Calculated properties

## Ga₃AlN₂P₂ [P3m1, #156]
hybrid DFT (HSE06) results
elastic constant C44: 58.89 GPa
Poisson's ratio (Voigt–Reuss–Hill average): 0.260
empirical Vickers hardness estimate: 10.44 GPa
longitudinal sound speed in the polycrystalline material: 6.954 km/s
S-wave velocity of the polycrystalline material: 3.961 km/s
elastic-constant Debye temperature TD: 527.3 K

## Pt₂B [P6₃/mmc, #194], [0001]–[112̄0] shear strain: +1.12%
DFT (r2SCAN) results
N(E) within ~0.2 eV of EF: 0.542 states/eV per atom
E_strained − E_unstrained: -0.208 meV atom⁻¹
tangential stress: -0.292 GPa